Formula & Space group & Theory & Net moment [μB per atom] \\
\hline
MoReS4 & P-6m2 & rev-vdW-DF2 & 0.06 \\